When a (0 1 0)-oriented InTeS surface in Cmcm (13.8-Å-thick slab) is calculated with r2SCAN meta-GGA, the calculated band-gap energy is 0.00 eV.
We ran r2SCAN meta-GGA on a (0 1 0)-oriented BaPdO3 surface in C2/m (11.3-Å-thick slab) and found that its calculated band-gap energy is 1.27 eV.
When In2Al5GaTeSe3S4 in Cm is calculated with DFT-LDA (remark: doubtful: the gap is so narrow that the bands may be crossed or inverted), the calculated band-gap energy is 0.06 eV.
When FeCoSi in P-3m1 is calculated with DFT (PBEsol), the calculated band-gap energy is 0.00 eV.